Calculated properties

Within GGA-PBEsol, rhombohedral KCd₂Mg₂As₃ (R-3m, rhombohedral) is found to have a cell volume per atom of 25.3 Å^3/atom.

Within PET-OMAD-S+D3(BJ) (machine-learned potential), tetragonal Al₄SnSiTe₂ (I-4, tetragonal) (+1% biaxial strain in the (001) plane) is found to have a strain energy E_s of 1.195 meV/atom and an average of the two in-plane principal stresses (tension taken as positive) of 0.705 GPa.